a capacitor at V = 0 (film: wurtzite Ga0.67Sc0.33N (0001), both electrodes: NiAl (001) with Ni termination) (8 cation planes thick, ordered alloy with zigzag chains of the rarer cation, CsCl-type NiAl strained to fit the film, abrupt single-domain model, at the interface that the polarization points toward) was studied in r2SCAN+rVV10 (remark: not checked against measurements), where its surface density of contacts between the film's Sc and the electrode's Ni equals 11.7 per nm², its minimum Sc(film)–Ni(electrode) interatomic distance d_min equals 2.58 Å, its average Sc(film)–Ni(electrode) bond length equals 2.92 Å, its surface density of contacts between the film's Sc and the electrode's Al equals 1.2 per nm², its minimum Sc(film)–Al(electrode) interatomic distance d_min equals 3.19 Å and its average Sc(film)–Al(electrode) bond length equals 3.19 Å.